Computed values

CuCd$_7$ (space group Fmmm, orthorhombic); HSE12s (remark: doubtful: it relaxed to a cell whose proportions differ from the given one's by over 8%); mean density of states in a window of roughly ±0.2 eV centred on E$_F$: 0.305 states/eV per atom